Calculated properties

When Ni3CoAl6 (P3m1) is calculated with GGA-PBEsol, the density of states within about 0.2 eV of the Fermi level is 0.380 states/eV per atom.

When TiTaRu2 (P4/mmm) (-1% biaxial strain in the (110) plane) is calculated with GGA-PBEsol, the density of states within about 0.2 eV of the Fermi level is 0.773 states/eV per atom, the mean Fermi velocity is 3.382 10⁵ m/s, the energy relative to the unstrained cell is 3.759 meV/atom and the mean in-plane stress, positive in tension is -3.604 GPa.

When PbSi3CGe3 (R3m) is calculated with GGA-PBEsol, the density of states within about 0.2 eV of the Fermi level is 0.211 states/eV per atom.

When AlAgTe2 (P-421m) is calculated with DFT-LDA, the density of states within about 0.2 eV of the Fermi level is 0.128 states/eV per atom.

When InS (P63mc) is calculated with DFT-LDA (remark: doubtful), the density of states within about 0.2 eV of the Fermi level is 0.460 states/eV per atom and the mean Fermi velocity is 5.766 10⁵ m/s.

When SrCaMn2Bi4 (P4mm) (uniaxially strained by -2.4% along [100]) is calculated with GGA-PBE (remark: not the ground state; doubtful), the density of states within about 0.2 eV of the Fermi level is 0.698 states/eV per atom.

When TaNbMo2P4 (Amm2) (-1.5% biaxial strain in the (001) plane) is calculated with r²SCAN, the density of states within about 0.2 eV of the Fermi level is 0.438 states/eV per atom, the energy relative to the unstrained cell is 9.174 meV/atom and the mean in-plane stress, positive in tension is -6.544 GPa.

We ran PBE+SOC on Au3Cd (P63/mmc) (remark: doubtful) and found that its density of states within about 0.2 eV of the Fermi level is 0.243 states/eV per atom.

We ran WC on CrN (P-6m2) and found that its density of states within about 0.2 eV of the Fermi level is 0.701 states/eV per atom and its mean Fermi velocity is 3.337 10⁵ m/s.

We ran GGA-PBEsol on La2Co2AlAs (P4mm) (+1.5% biaxial strain in the (001) plane) and found that its density of states within about 0.2 eV of the Fermi level is 0.685 states/eV per atom, its spin polarisation near the Fermi level is 5.16 % and its largest spin moment on one atom is 0.694 μB.

When TaC (P63/mmc) (on the lattice of TaN) is calculated with GGA-PBEsol, the density of states within about 0.2 eV of the Fermi level is 0.605 states/eV per atom and the mean Fermi velocity is 4.577 10⁵ m/s.

We ran PBE+SOC on alpha-Ti (P63/mmc) and found that its density of states within about 0.2 eV of the Fermi level is 1.083 states/eV per atom and its mean Fermi velocity is 2.724 10⁵ m/s.